Within PW91, a sheet of tungsten ditelluride is found to have a mean in-plane Young's modulus of the sheet of 86.20 N/m.
Within DFT (PBE), RuCoCuAl3 (Amm2) (+2.4% uniaxial strain along [100], other dimensions held) is found to have a net magnetic moment of 0.09 μB per atom.
IrRu3 (No. 25) (+4.5% equibiaxial strain in (001)) was studied in PET-OMat-S (machine-learned potential), where its energy relative to the unstrained cell equals 100.5 meV/atom and its mean in-plane stress, positive in tension equals 23.62 GPa.
Within DFT (PBEsol), BaCsI3 (No. 221) is found to have a shear modulus (Hill average) of 4.67 GPa, a Young's modulus (Hill average) of 12.50 GPa, an elastic constant C11 of 33.21 GPa, an elastic constant C12 of 2.71 GPa and an elastic constant C44 of 1.50 GPa.
Within rev-vdW-DF2, hcp Pd (P63/mmc) (-2% biaxial strain in the (10-10) plane) (remark: doubtful) is found to have a mean Fermi velocity of 2.389 10⁵ m/s.
Within MACE-MPA-0 (machine-learned potential), AlAuSc (No. 216) is found to have a bulk modulus of 68 GPa.
Ga3AlAsP3 (No. 160) was studied in DFT (PBEsol), where its computed smallest direct gap equals 1.186 eV.
Within DFT (PBEsol), potassium bismuthate (No. 167) (remark: doubtful: it includes the strain energy of another functional's geometry) is found to have a formation energy of -1.16 eV per atom.
Within DFT (PBE), V2Ta2CN3 (No. 187) is found to have a formation energy of -0.83 eV per atom.
Zn4As2Se (No. 187) was studied in DFT (PBEsol), where its volume equals 23.3 Å³ per atom.
Al2GaIn2N5 (No. 160) was studied in DFT (PBEsol), where its mean electron effective mass equals 0.13 electron masses.
Al2PAs (No. 156) (+2% equibiaxial strain in (0001)) was studied in MACE-MPA-0 (machine-learned potential) (remark: without LO-TO splitting), where its highest zone-center phonon frequency equals 372 cm⁻¹.
W3Ta3N4 (No. 99) (+2.25% strain along [001], no Poisson relaxation) was studied in optB88-vdW, where its computed band gap equals 0.00 eV.
YScBi2O6 (R3) was studied in mBJ, where its hole mass (harmonic mean over directions) equals 0.840 m_e.
TiHfPb2O6 (No. 99) (input geometry with Cm symmetry) was studied in DFT (PBE), where its energy relative to the P4mm structure equals 0.00 meV/atom.
Within PET-OMAD-S (machine-learned potential), PbPtMg2 (No. 194) is found to have a volume of 20.4 Å³ per atom.
In experiments on ZnGeN2 (Pna21), the band gap is 3.3 eV (approximate value). Within RPBE, ZnGeN2 (R3m) is found to have a computed band gap of 0.00 eV.
Within PET-OMAD-S (machine-learned potential), Al7InN8 (No. 156) is found to have a formation energy of -1.26 eV per atom.
Within DFT (PBE), Ga2InAl5Sb2As6 (No. 6) (+2% strain along [010], no Poisson relaxation) is found to have a hole mass (harmonic mean over directions) of 0.305 m_e.
Within rev-vdW-DF2, RuCrCl3Br3 (No. 146) is found to have a density of states within about 0.2 eV of the Fermi level of 0.760 states/eV per atom, a spin polarisation near the Fermi level of 94.32 % and a largest spin moment on one atom of 2.826 μB.
zirconium silicate (No. 65) (pressurized to 3 GPa) was studied in DFT-LDA, where its mean electron effective mass equals 0.60 electron masses.
Measurements on unstrained Cu2O (cuprite, Pn-3m) find a band gap of 2.1 eV. Cu2O (Pn-3m) (-1.5% biaxial strain in the (001) plane) was studied in HSE06+D3(BJ), where its computed smallest direct gap equals 2.024 eV.
In5Sb3As2 (I-4m2) was studied in DFT (PBE), where its density equals 5.368 g/cm³, its mean distance to the nearest neighbour equals 2.774 Å, its lattice constant a equals 4.584 Å, its lattice constant c equals 32.07 Å and its mean distance from the Sb site to its 4 nearest neighbours equals 2.846 Å.
tungsten diarsenide (No. 139) was studied in DFT (PBE) (remark: doubtful: it includes the strain energy of another functional's geometry), where its formation energy equals 0.25 eV per atom.
NaCd4P3 (R-3m) was studied in PET-OMat-S (machine-learned potential), where its volume equals 23.5 Å³ per atom.
Within DFT (PBEsol), Sc3InO6 (No. 8) (+1.2% equibiaxial strain in (010)) is found to have a hole mass (harmonic mean over directions) of 2.671 m_e, an energy relative to the unstrained cell of 3.180 meV/atom and a mean in-plane stress, positive in tension of 3.432 GPa.
NbZrHfS6 (No. 156) (-1.2% equibiaxial strain in (0001)) was studied in PBE+D3(BJ), where its strain normal to the (0001) plane equals 0.383 %.
Within PET-OMat-S (machine-learned potential), FeCoSc2O6 (No. 146) is found to have a volume of 10.7 Å³ per atom.
Bi2AlGa (No. 115) was studied in WC, where its volume equals 31.8 Å³ per atom.
SbNbTe4 (P-6m2) (+1.2% uniaxial strain along [1-100]) was studied in vdW-DF2, where its density of states within about 0.2 eV of the Fermi level equals 0.904 states/eV per atom.
Pb3SSe2 (P-3m1) was studied in HSE06@PBE, where its computed smallest direct gap equals 0.566 eV.
Zr2MgAs3Cl (No. 123) was studied in r2SCAN meta-GGA, where its density of states within about 0.2 eV of the Fermi level equals 0.238 states/eV per atom, its shear modulus (Hill average) equals 48.75 GPa, its Young's modulus (Hill average) equals 123.0 GPa, its elastic constant C11 equals 150.3 GPa, its elastic constant C12 equals 80.27 GPa and its elastic constant C13 equals 29.54 GPa.